At the ωB97X-D3(BJ) level, the gas-phase silylation Mo(CH2CHCH2)Cp(CO)2 + SiH4 → Mo(CH2CHCH2)(SiH3)(CO)2 + CpH shows a R_Mo–C (reacting bond in reactant 1) of 2.29 Å, a first-reactant Mayer bond order for the Mo–C bond that undergoes reaction of 1.94, a net charge on the Mo atom in reactant 1 by Hirshfeld partitioning of 0.38 e, a length of the reacting H–Si bond in the second reactant of 1.48 Å and a MBO of the reacting H–Si bond in reactant 2 of 0.96.
At the ωB97X-D3(BJ) level, the product complex of the gas-phase protolysis Mo(CH2CHCH2)Cp(CO)2 + N2H4 → Mo(CH2CHCH2)(NH2NH)(CO)2 + CpH (total electron spin 0) shows a Mo-C bond length (bond that breaks during the reaction) of 2.54 Å, a Mayer bond index of the Mo-C bond that the reaction cleaves of 0.71, a H-N bond length (bond that breaks during the reaction) of 2.29 Å, a Mayer bond index of the H-N bond that the reaction cleaves of 0.00, a separation of the molybdenum and nitrogen atoms between which the reaction forms a bond of 2.12 Å and a molybdenum-nitrogen bond order from Mayer analysis for the bond that the reaction forms of 1.33.
According to ωB97X-D3(BJ), gaseous MoMeF3⁺ (doublet, cation of: trifluoro(methyl)molybdenum) has a distance between Mo and C of 2.017 Å, a center-to-ligand d$_{min}$(Mo–F) of 1.770 Å, a max. central atom-ligand distance d(Mo-F) of 1.784 Å, a minimum bond angle θ(C–Mo–F) of 100 degrees, a max. bond angle C-Mo-F of 103 degrees and a minimum bond angle θ(F–Mo–F) of 104 degrees.
At the ωB97X-D3(BJ) level, the transition state of the gas-phase protolysis MoCp(CO)2(NO) + HI → MoI(CO)2(NO) + CpH (along the singlet reaction coordinate) shows a r(Mo–C) for the bond being broken of 2.38 Å, a Mo-C Mayer bond order (breaking bond) of 1.63, a r(H–I) for the bond being broken of 2.03 Å, a H-I Mayer bond order (breaking bond) of 0.49, a forming Mo–I bond length of 3.70 Å and a Mayer bond order (MBO) of the Mo–I bond being formed of 0.17.